Computed values

- NbRh2Zn [Fm-3m, no. 225]: AM05 density of states within about 0.2 eV of the Fermi energy 0.794 states/eV per atom, average v_F 2.678 10⁵ m/s
- FeCoB2 [Pmc21, no. 26]: GGA-PBEsol (remark: doubtful: the average over energy may be far from the value at the Fermi level itself, and can even change the other way) density of states within about 0.2 eV of the Fermi energy 0.576 states/eV per atom
- CrB-type tungsten monoboride, -0.8% strain applied along the [010] axis: LAK density of states within about 0.2 eV of the Fermi energy 0.349 states/eV per atom, average v_F 7.185 10⁵ m/s
- MgCu2ZnO4 [Pmm2, no. 25], lattice fixed to that of MgSn2ZnO4: r2SCAN+rVV10 density of states within about 0.2 eV of the Fermi energy 0.095 states/eV per atom, spin polarization ratio near the Fermi energy -2.60 %, maximum local spin moment 0.654 μB